Computed values

When a shorted capacitor of polar (Pca21) ZrO2 (001) between Mo(110) electrodes (8 cation planes thick, bcc Mo strained to fit the film, abrupt single-domain model, polarization counted from cubic fluorite, with 1/2 O removed and 1/2 F added for each outermost cation at its top interface, polarized away from the top interface) is calculated with PBEsol on r2SCAN+rVV10 geometries (remark: the same calculation in HSE06 missed its lab check), the electron SBH at the interface on the tail side of the polarization vector is 1.17 eV, the electron barrier height for polarization directed toward the interface is 1.20 eV, the E$_{F}$ − E$_{V}$ at the interface that the polarisation points away from is 2.68 eV and the Φ$_{p}$ (P pointing toward the interface) is 2.65 eV.

We ran spin-polarized r2SCAN+rVV10 on geometries relaxed without spin on a shorted wurtzite-Al$_{0.67}$Sc$_{0.33}$N (0001) capacitor with Pt(111) as the lower and Pd(111) as the upper electrode (8 cation planes thick, ordered alloy with zigzag chains of the rarer cation, fcc Pt and fcc Pd strained to fit the film, abrupt single-domain model, polarized toward the top interface) (remark: the same calculation in HSE06 missed its lab check) and found that its electron SBH at the interface on the tail side of the polarization vector is 1.82 eV, its electron barrier height for polarization directed toward the interface is 1.78 eV, its E$_{F}$ − E$_{V}$ at the interface that the polarisation points away from is 1.45 eV and its Φ$_{p}$ (P pointing toward the interface) is 1.49 eV.

When wurtzite ZnO(0001) sandwiched between short-circuited Zr(0001) electrodes (8-cation-plane film, A3 (hcp) Zr strained to the film's in-plane lattice, single domain) is calculated with RPBE on r2SCAN+rVV10 geometries (remark: the same calculation in HSE06 missed its lab check; an interface reacted; sensitive to the k-mesh; a band edge is near the Fermi level in r2SCAN+rVV10, so carriers may spill into the film), the electron SBH at the interface on the tail side of the polarization vector is -0.29 eV, the electron barrier height for polarization directed toward the interface is -0.36 eV, the E$_{F}$ − E$_{V}$ at the interface that the polarisation points away from is 1.21 eV and the Φ$_{p}$ (P pointing toward the interface) is 1.28 eV.

We ran r2SCAN+rVV10 on a shorted capacitor of tetragonal (P4mm) PbZr0.5Ti0.5O3 (001) between Cr(001) electrodes (16 cation planes thick, ending in (Zr,Ti)O2 below and PbO above, ordered alloy, bcc Cr strained to fit the film, abrupt single-domain model, polarized away from the top interface) (remark: the same calculation in HSE06 missed its lab check; sensitive to spin; carriers spilled into the film in r2SCAN+rVV10, so barriers and fields reflect a pinned band edge, not the interface; electrons in the film probably pin an interface's barrier) and found that its electron SBH at the interface on the tail side of the polarization vector is 0.15 eV, its electron barrier height for polarization directed toward the interface is -0.06 eV, its E$_{F}$ − E$_{V}$ at the interface that the polarisation points away from is 2.65 eV and its Φ$_{p}$ (P pointing toward the interface) is 2.87 eV.

We ran RPBE on r2SCAN+rVV10 geometries on a tetragonal P42/nmc ZrO$_{2}$ (100) film sandwiched between Ni(001) electrodes under short-circuit conditions (8-cation-layer film on the polar-phase lattice, indexed pseudocubically, 4-fold axis in the plane parallel to the polar phase's long axis, fcc Ni coherently strained to the film, sharp interfaces, monodomain) (remark: the same calculation in HSE06 missed its lab check) and found that its interfacial E$_{C}$ − E$_{F}$ (top and bottom average) is 0.90 eV and its average p-type Schottky barrier height of the two interfaces is 3.25 eV.

We ran TASK on r2SCAN+rVV10 geometries on a shorted MIM capacitor with a wurtzite Al$_{0.67}$Sc$_{0.33}$N(0001) dielectric and Mo(110) electrodes (8 cation planes thick, ordered alloy with zigzag chains of the rarer cation, bcc Mo strained to fit the film, abrupt single-domain model, with W in place of the metal of the electrode's first plane at its top interface, polarized toward the top interface) (remark: the same calculation in HSE06 missed its lab check) and found that its electron SBH at the interface on the tail side of the polarization vector is 1.43 eV, its electron barrier height for polarization directed toward the interface is 1.87 eV, its E$_{F}$ − E$_{V}$ at the interface that the polarisation points away from is 2.57 eV and its Φ$_{p}$ (P pointing toward the interface) is 2.12 eV.

When a shorted capacitor of polar (Pca21) Hf0.5Zr0.5O2 (001) on Ti-ended TiN(111) and under Ta(110) (8 cation planes thick, ordered alloy, rock-salt TiN and bcc Ta strained to fit the film, abrupt single-domain model, polarization counted from cubic fluorite, polarized toward the top interface) is calculated with LDA on r2SCAN+rVV10 geometries (remark: the same calculation in HSE06 missed its lab check), the electron SBH at the interface on the tail side of the polarization vector is 0.78 eV, the electron barrier height for polarization directed toward the interface is 1.41 eV, the E$_{F}$ − E$_{V}$ at the interface that the polarisation points away from is 3.22 eV and the Φ$_{p}$ (P pointing toward the interface) is 2.59 eV.

We ran r2SCAN+rVV10 on the short-circuited Pt/BaTiO$_{3}$/Pt heterostructure (tetragonal P4mm film, all layers (001)-oriented) (17 cation layers with BaO termination, fcc Pt coherently strained to the film in-plane, ideal abrupt interfaces, single domain, full Pb substitution of the outermost cation plane at the top interface, polarization directed toward the bottom interface) (remark: the same calculation in HSE06 missed its lab check) and found that its electron SBH at the interface on the tail side of the polarization vector is 0.82 eV, its electron barrier height for polarization directed toward the interface is 1.13 eV, its E$_{F}$ − E$_{V}$ at the interface that the polarisation points away from is 1.41 eV and its Φ$_{p}$ (P pointing toward the interface) is 1.10 eV.

We ran HSE06 band edges on the r2SCAN+rVV10 line-up on a slab of Pca2_1 Hf$_{0.5}$Zr$_{0.5}$O$_{2}$(111) in contact on both sides with the (111) surface of short-circuited platinum electrodes (6 cation planes thick, ordered alloy, fcc Pt strained to fit the film, abrupt single-domain model, polarization counted from cubic fluorite, with 1/2 H added for each outermost cation at its top interface, polarized away from the top interface) (remark: this method missed its lab check) and found that its electron SBH at the interface on the tail side of the polarization vector is 2.50 eV, its electron barrier height for polarization directed toward the interface is 2.75 eV, its E$_{F}$ − E$_{V}$ at the interface that the polarisation points away from is 3.23 eV and its Φ$_{p}$ (P pointing toward the interface) is 2.98 eV.

When a shorted capacitor of wurtzite Al0.67Sc0.33N (0001) between Pt(111) electrodes (8 cation planes thick, ordered alloy with zigzag chains of the rarer cation, fcc Pt strained to fit the film, abrupt single-domain model, with Ru in place of the metal of the electrode's first plane at its top interface, polarized away from the top interface) is calculated with HSE06 band edges on the r2SCAN+rVV10 line-up (remark: this method missed its lab check; an electrode reconstructed), the electron SBH at the interface on the tail side of the polarization vector is 1.95 eV, the electron barrier height for polarization directed toward the interface is 2.58 eV, the E$_{F}$ − E$_{V}$ at the interface that the polarisation points away from is 2.32 eV and the Φ$_{p}$ (P pointing toward the interface) is 1.69 eV.

When a shorted capacitor of polar (Pca21) Hf0.5Zr0.5O2 (001) between Ti-ended TiN(111) electrodes (10 cation planes thick, ordered alloy, rock-salt TiN strained to fit the film, abrupt single-domain model, polarization counted from cubic fluorite) is calculated with PBEsol on r2SCAN+rVV10 geometries (remark: the same calculation in HSE06 missed its lab check; the film became distorted at an interface), the electron barrier height for polarization directed toward the interface is 0.33 eV.

We ran HSE06 band edges on the r2SCAN+rVV10 line-up on an MFM capacitor at V = 0 (film: Pca21 HfO$_{2}$ (111), both electrodes: Ru (0001)) (6 cation planes thick, hcp Ru strained to fit the film, abrupt single-domain model, polarization counted from cubic fluorite, with 1/2 O added and 1/2 H added for each outermost cation at its top interface, polarized toward the top interface) (remark: this method missed its lab check) and found that its electron SBH at the interface on the tail side of the polarization vector is 2.58 eV, its electron barrier height for polarization directed toward the interface is 2.81 eV, its E$_{F}$ − E$_{V}$ at the interface that the polarisation points away from is 3.56 eV and its Φ$_{p}$ (P pointing toward the interface) is 3.33 eV.

We ran RPBE on r2SCAN+rVV10 geometries on a metal-ferroelectric-metal stack of (001)-oriented Pca2_1 Hf$_{0.5}$Zr$_{0.5}$O$_{2}$ and Si-terminated CoSi$_{2}$(001) at zero bias (8 cation planes thick, ordered alloy, fluorite-type CoSi2 strained to fit the film, abrupt single-domain model, polarization counted from cubic fluorite, with 1/2 O removed and 1/2 N added for each outermost cation at its top interface, polarized away from the top interface) (remark: the same calculation in HSE06 missed its lab check; the electrode is strained by up to 5.1%) and found that its electron SBH at the interface on the tail side of the polarization vector is 1.35 eV, its electron barrier height for polarization directed toward the interface is 1.37 eV, its E$_{F}$ − E$_{V}$ at the interface that the polarisation points away from is 2.78 eV and its Φ$_{p}$ (P pointing toward the interface) is 2.75 eV.

When the short-circuited Au/KNbO$_{3}$/Au heterostructure (tetragonal P4mm film, all layers (001)-oriented) (16-cation-layer film, bottom/top termination NbO$_{2}$/KO, fcc-Au strained to the film lattice, abrupt monodomain model, upward polarization obtained by spontaneous switching of the downward state) is calculated with RPBE on r2SCAN+rVV10 geometries (remark: the same calculation in HSE06 missed its lab check; sensitive to the k-mesh; a band edge is near the Fermi level in r2SCAN+rVV10, so carriers may spill into the film), the electron SBH at the interface on the tail side of the polarization vector is 0.08 eV, the electron barrier height for polarization directed toward the interface is 1.28 eV, the E$_{F}$ − E$_{V}$ at the interface that the polarisation points away from is 1.57 eV and the Φ$_{p}$ (P pointing toward the interface) is 0.37 eV.

When wurtzite Zn$_{0.67}$Mg$_{0.33}$O(0001) sandwiched between short-circuited Zr-terminated ZrB$_{2}$(0001) electrodes (film 8 cation planes thick, ordered alloy with zigzag chains of the rarer cation, AlB$_{2}$-type ZrB$_{2}$ electrodes strained to fit it, single polarization domain) is calculated with RPBE on r2SCAN+rVV10 geometries (remark: the same calculation in HSE06 missed its lab check; an interface reacted; sensitive to the k-mesh; carriers spilled into the film in r2SCAN+rVV10, so barriers and fields reflect a pinned band edge, not the interface), the electron SBH at the interface on the tail side of the polarization vector is -0.81 eV, the electron barrier height for polarization directed toward the interface is 0.03 eV, the E$_{F}$ − E$_{V}$ at the interface that the polarisation points away from is 2.61 eV and the Φ$_{p}$ (P pointing toward the interface) is 1.78 eV.

We ran PBEsol on r2SCAN+rVV10 geometries on a shorted MIM capacitor with a wurtzite Al$_{0.86}$B$_{0.14}$N(0001) dielectric and Mo(111) electrodes (8 cation layers thick, ordered alloy with zigzag minority-cation chains, bcc Mo strained to match the film, abrupt interfaces, single domain) (remark: the same calculation in HSE06 missed its lab check) and found that its electron SBH at the interface on the tail side of the polarization vector is 2.71 eV, its electron barrier height for polarization directed toward the interface is 2.01 eV, its E$_{F}$ − E$_{V}$ at the interface that the polarisation points away from is 1.66 eV and its Φ$_{p}$ (P pointing toward the interface) is 2.36 eV.

When an MFM capacitor at V = 0 (film: Pca21 ZrO$_{2}$ (111), both electrodes: Ru (0001)) (6 cation planes thick, hcp Ru strained to fit the film, abrupt single-domain model, polarization counted from cubic fluorite, with 1/2 O added and 1/2 H added for each outermost cation at its top interface, polarized toward the top interface) is calculated with LDA on r2SCAN+rVV10 geometries (remark: the same calculation in HSE06 missed its lab check), the electron SBH at the interface on the tail side of the polarization vector is 1.41 eV, the electron barrier height for polarization directed toward the interface is 1.94 eV, the E$_{F}$ − E$_{V}$ at the interface that the polarisation points away from is 2.39 eV and the Φ$_{p}$ (P pointing toward the interface) is 1.86 eV.

We ran LDA on r2SCAN+rVV10 geometries on the short-circuited Rh/PbTiO$_{3}$/Rh heterostructure (tetragonal P4mm film, all layers (001)-oriented) (film of 16 cation layers, bottom termination TiO$_{2}$, top termination PbO, face-centred cubic Rh electrodes matched to the film lattice, ideal abrupt interfaces, single-domain, P directed away from the bottom interface) (remark: the same calculation in HSE06 missed its lab check) and found that its electron SBH at the interface on the tail side of the polarization vector is 0.65 eV, its electron barrier height for polarization directed toward the interface is 0.66 eV, its E$_{F}$ − E$_{V}$ at the interface that the polarisation points away from is 0.98 eV and its Φ$_{p}$ (P pointing toward the interface) is 0.98 eV.

When an MFM capacitor at V = 0 (film: Pca21 Hf$_{0.5}$Zr$_{0.5}$O$_{2}$ (001), both electrodes: Mo (110)) (8 cation planes thick, ordered alloy, bcc Mo strained to fit the film, single domain, polarization counted from cubic fluorite, with Sn in place of all the outermost cations at its top interface, polarized toward the top interface) is calculated with PBEsol on r2SCAN+rVV10 geometries (remark: the same calculation in HSE06 missed its lab check; an interface reacted), the electron SBH at the interface on the tail side of the polarization vector is 1.37 eV, the electron barrier height for polarization directed toward the interface is 1.54 eV, the E$_{F}$ − E$_{V}$ at the interface that the polarisation points away from is 2.70 eV and the Φ$_{p}$ (P pointing toward the interface) is 2.52 eV.

We ran RPBE on r2SCAN+rVV10 geometries on wurtzite Ga$_{0.67}$Sc$_{0.33}$N(0001) sandwiched between short-circuited Ti-terminated TiB$_{2}$(0001) electrodes (film 8 cation planes thick, ordered alloy with zigzag chains of the rarer cation, AlB$_{2}$-type TiB$_{2}$ electrodes strained to fit it, single polarization domain) (remark: the same calculation in HSE06 missed its lab check; the electrode is strained by up to 5.3%; an interface reacted; rough, as the potential in the film isn't linear) and found that its electron SBH at the interface on the tail side of the polarization vector is 0.76 eV, its electron barrier height for polarization directed toward the interface is 1.10 eV, its E$_{F}$ − E$_{V}$ at the interface that the polarisation points away from is 2.38 eV and its Φ$_{p}$ (P pointing toward the interface) is 2.03 eV.

We ran PBEsol with a finer k-mesh on r2SCAN+rVV10 geometries on a shorted capacitor of polar (Pca21) Hf0.5Zr0.5O2 (001) between RuAl(110) electrodes (8 cation planes thick, ordered alloy, CsCl-type RuAl strained to fit the film, abrupt single-domain model, polarization counted from cubic fluorite, with 1/2 O removed and 1/2 N added for each outermost cation at its top interface, polarized away from the top interface) (remark: the same calculation in HSE06 missed its lab check) and found that its electron SBH at the interface on the tail side of the polarization vector is 1.42 eV, its electron barrier height for polarization directed toward the interface is 1.42 eV, its E$_{F}$ − E$_{V}$ at the interface that the polarisation points away from is 2.62 eV and its Φ$_{p}$ (P pointing toward the interface) is 2.62 eV.

We ran PBEsol on r2SCAN+rVV10 geometries on a shorted MIM structure with NbN(001) plates and a (001)-oriented Pca2_1 Hf$_{0.5}$Zr$_{0.5}$O$_{2}$ insulator (thickness: 8 cation planes, alloy: ordered, electrodes: NbN (B1) strained to the film, model: abrupt single-domain, P reference: cubic fluorite) (remark: the same calculation in HSE06 missed its lab check; the electrode is strained by up to 6.6%; the film became distorted at an interface) and found that its electron SBH at the interface on the tail side of the polarization vector is 2.05 eV, its electron barrier height for polarization directed toward the interface is 0.94 eV and its E$_{F}$ − E$_{V}$ at the interface that the polarisation points away from is 1.98 eV.

When a shorted capacitor of wurtzite Al0.86Sc0.14N (0001) between N-ended WN(0001) electrodes (8 cation planes thick, ordered alloy with zigzag chains of the rarer cation, NiAs-type WN strained to fit the film, abrupt single-domain model) is calculated with r2SCAN+rVV10 (remark: the same calculation in HSE06 missed its lab check; an electrode reconstructed), the electron SBH at the interface on the tail side of the polarization vector is 3.02 eV, the electron barrier height for polarization directed toward the interface is 3.35 eV, the E$_{F}$ − E$_{V}$ at the interface that the polarisation points away from is 0.90 eV and the Φ$_{p}$ (P pointing toward the interface) is 0.58 eV.

When a slab of Pca2_1 Hf$_{0.5}$Zr$_{0.5}$O$_{2}$(111) in contact on both sides with the (111) surface of short-circuited iridium electrodes (6 cation planes thick, ordered alloy, fcc Ir strained to fit the film, abrupt single-domain model, polarization counted from cubic fluorite, with 1/2 O removed and 1/2 F added for each outermost cation at its top interface, polarized toward the top interface) is calculated with LDA on r2SCAN+rVV10 geometries (remark: the same calculation in HSE06 missed its lab check), the electron SBH at the interface on the tail side of the polarization vector is 1.73 eV, the electron barrier height for polarization directed toward the interface is 1.70 eV, the E$_{F}$ − E$_{V}$ at the interface that the polarisation points away from is 2.21 eV and the Φ$_{p}$ (P pointing toward the interface) is 2.24 eV.

When a shorted capacitor of wurtzite AlN (0001) between Ru(0001) electrodes (8 cation planes thick, hcp Ru strained to fit the film, abrupt single-domain model, with 1/3 N removed for each outermost cation at its top interface, polarized toward the top interface) is calculated with LDA on r2SCAN+rVV10 geometries (remark: the same calculation in HSE06 missed its lab check; a band edge may be pinned at the Fermi level), the electron SBH at the interface on the tail side of the polarization vector is 2.53 eV, the electron barrier height for polarization directed toward the interface is 0.23 eV, the E$_{F}$ − E$_{V}$ at the interface that the polarisation points away from is 1.71 eV and the Φ$_{p}$ (P pointing toward the interface) is 4.01 eV.

When an MFM capacitor at V = 0 (film: Pca21 Hf$_{0.5}$Zr$_{0.5}$O$_{2}$ (111), both electrodes: Ru (0001)) (6 cation planes thick, ordered alloy, hcp Ru strained to fit the film, abrupt single-domain model, polarization relative to cubic fluorite, Nb replacing the metal in the top electrode's first plane, P pointing toward the top interface) is calculated with PBEsol on r2SCAN+rVV10 geometries (remark: the same calculation in HSE06 missed its lab check; the film became distorted at an interface), the electron SBH at the interface on the tail side of the polarization vector is 1.50 eV, the electron barrier height for polarization directed toward the interface is 1.02 eV, the E$_{F}$ − E$_{V}$ at the interface that the polarisation points away from is 2.52 eV and the Φ$_{p}$ (P pointing toward the interface) is 3.01 eV.

We ran r2SCAN+rVV10 on a shorted capacitor of tetragonal (P4mm) KNbO3 (001) between V(001) electrodes (16 cation planes thick, ending in NbO2 below and KO above, bcc V strained to fit the film, abrupt single-domain model, polarized away from the top interface) (remark: the same calculation in HSE06 missed its lab check; the electrode is strained by up to 5.8%; sensitive to the k-mesh; carriers spilled into the film in r2SCAN+rVV10, so barriers and fields reflect a pinned band edge, not the interface) and found that its electron SBH at the interface on the tail side of the polarization vector is -0.38 eV, its electron barrier height for polarization directed toward the interface is -0.23 eV, its E$_{F}$ − E$_{V}$ at the interface that the polarisation points away from is 2.37 eV and its Φ$_{p}$ (P pointing toward the interface) is 2.21 eV.

We ran HSE06 band edges on the r2SCAN+rVV10 line-up on a shorted capacitor of wurtzite Al0.67Sc0.33N (0001) between Co(0001) electrodes (8 cation planes thick, ordered alloy with zigzag chains of the rarer cation, hcp Co strained to fit the film, abrupt single-domain model) (remark: this method missed its lab check; an electrode reconstructed) and found that its electron SBH at the interface on the tail side of the polarization vector is 1.78 eV, its electron barrier height for polarization directed toward the interface is 1.90 eV, its E$_{F}$ − E$_{V}$ at the interface that the polarisation points away from is 2.44 eV and its Φ$_{p}$ (P pointing toward the interface) is 2.32 eV.

We ran HSE06 band edges on the r2SCAN+rVV10 line-up on an orthorhombic (Pca2_1) Hf$_{0.5}$Zr$_{0.5}$O$_{2}$(001) ferroelectric capacitor with O-terminated RuO$_{2}$(100) electrodes at zero bias (8 cation planes thick, ordered alloy, rutile RuO2 strained to fit the film, abrupt single-domain model, polarization counted from cubic fluorite, with 1/2 O removed and 1/2 F added for each outermost cation at its top interface, polarized away from the top interface) (remark: this method missed its lab check; sensitive to spin) and found that its electron SBH at the interface on the tail side of the polarization vector is 3.60 eV, its electron barrier height for polarization directed toward the interface is 2.43 eV, its E$_{F}$ − E$_{V}$ at the interface that the polarisation points away from is 2.15 eV and its Φ$_{p}$ (P pointing toward the interface) is 3.32 eV.

When a shorted capacitor of tetragonal (P4mm) BaTiO3 (001) between Cr(001) electrodes (16 cation planes thick, ending in TiO2 below and BaO above, bcc Cr strained to fit the film, abrupt single-domain model, polarized away from the top interface) is calculated with PBEsol on r2SCAN+rVV10 geometries (remark: the same calculation in HSE06 missed its lab check; carriers spilled into the film in r2SCAN+rVV10, so barriers and fields reflect a pinned band edge, not the interface; electrons in the film probably pin an interface's barrier), the electron SBH at the interface on the tail side of the polarization vector is -0.47 eV, the electron barrier height for polarization directed toward the interface is -0.02 eV, the E$_{F}$ − E$_{V}$ at the interface that the polarisation points away from is 2.30 eV and the Φ$_{p}$ (P pointing toward the interface) is 1.85 eV.

We ran TASK on r2SCAN+rVV10 geometries on a slab of Pca2_1 Hf$_{0.5}$Zr$_{0.5}$O$_{2}$(111) in contact on both sides with the (111) surface of short-circuited rhodium electrodes (6 cation planes thick, ordered alloy, fcc Rh strained to fit the film, abrupt single-domain model, polarization counted from cubic fluorite, with 1/2 O removed and 1/2 N added for each outermost cation at its top interface, polarized toward the top interface) (remark: the same calculation in HSE06 missed its lab check) and found that its electron SBH at the interface on the tail side of the polarization vector is 2.38 eV, its electron barrier height for polarization directed toward the interface is 2.06 eV, its E$_{F}$ − E$_{V}$ at the interface that the polarisation points away from is 2.95 eV and its Φ$_{p}$ (P pointing toward the interface) is 3.26 eV.

When a shorted MIM capacitor with a wurtzite ZnO(0001) dielectric and Ag(111) electrodes (8 cation layers thick, fcc Ag strained to match the film, abrupt interfaces, single domain) is calculated with PBEsol on r2SCAN+rVV10 geometries (remark: the same calculation in HSE06 missed its lab check; sensitive to the k-mesh; a band edge is near the Fermi level in r2SCAN+rVV10, so carriers may spill into the film), the electron SBH at the interface on the tail side of the polarization vector is -0.28 eV, the electron barrier height for polarization directed toward the interface is -0.56 eV, the E$_{F}$ − E$_{V}$ at the interface that the polarisation points away from is 0.99 eV and the Φ$_{p}$ (P pointing toward the interface) is 1.27 eV.